Calculated properties

| Crystal | Space group | Case | Method | Remark | Formation energy E_f [eV] |
|---|---|---|---|---|---|
| In₄P₃Sb | P1 | V_In⁰ center (site 3 of 4), 32-atom supercell, elemental reference states | LDA | doubtful: it includes the strain energy of another functional's geometry | 2.62 |
| Mg4RhNi | P4/mmm | neutral Mg-on-Rh antisite, 24-atom cell, from the pure elements | MS-PBEl | doubtful: it includes the strain energy of another functional's geometry | 1.57 |
| Y-Sc compound Y₅Sc₃ | P4mm | Sc_Y⁰ center (site 2 of 4), 32-atom cell, Y-rich growth conditions | MACE-MPA-0 (machine-learned potential) | - | -0.08 |
| Y-Ta-Pt compound Y₃TaPt₁₂ | P4/mmm | V_Y⁰ center (site 2 of 2), 32-atom supercell, elemental reference states | r2SCAN-L | doubtful: it includes the strain energy of another functional's geometry | 5.01 |
| Ti4CoCu3 | I4mm | neutral Ti vacancy (site 1 of 3), 32-atom cell, from the pure elements | HSE | doubtful: it includes the strain energy of another functional's geometry | 3.76 |
| Ge₇S₂SeTe₄ | Cm | V_S⁰ center (site 1 of 2), 42-atom supercell, elemental reference states | HSE | doubtful: it includes the strain energy of another functional's geometry | 1.77 |
| magnesium yttrium tin nitride Mg₂YSnN | P4/mmm | Mg_Sn⁰ center, 30-atom supercell, elemental reference states | r2SCAN+SOC | doubtful: it includes the strain energy of another functional's geometry | 2.41 |
| Sr2IrN2 | I4/mmm | neutral N vacancy, 25-atom cell, from the pure elements | r²SCAN | - | 2.91 |
| Y7Au2Te2 | Imm2 | neutral Te vacancy (8-fold site), 33-atom cell, from the pure elements | TM | doubtful: it includes the strain energy of another functional's geometry | 4.44 |
| CdZnSiO₄ | Cm | V_O⁰ center (site 2 of 6), 28-atom supercell, elemental reference states | BLYP+D3 | doubtful: it includes the strain energy of another functional's geometry | 4.77 |
| Sc-Pt-In compound Sc₂Pt₂In | P4/mbm | V_Pt⁰ center, 30-atom supercell, elemental reference states | MACE-MPA-0 (machine-learned potential) | - | 2.07 |
| Ca-Cu-Zn-Ga compound Ca₂Cu₄ZnGa₃ | P4̄m2 | V_Cu⁰ center (site 3 of 3), 30-atom supercell, elemental reference states | r²SCAN | - | 0.54 |